a (110)-oriented AgMnBr₃ surface in C2/m (11.5 Å film) was studied in r2SCAN meta-GGA, where its net spin moment equals 1.0 μB/atom. CmPd₃ in Pm3̄m was studied in r2SCAN+SOC (remark: not the ground state), where its net spin moment equals 1.7 μB/atom. A (110)-cut slab of WRh (about 8 Å thick ({100} on the underlying cubic axes), with Co for the outermost Rh) was studied in r2SCAN meta-GGA, where its net spin moment equals 0.3 μB/atom. Within GGA-PBEsol, a (101̄0)-oriented Ba₂TiMnSe₆ surface in P3̄m1 (18.0 Å film) (remark: not the ground state) is found to have a net spin moment of 0.3 μB/atom.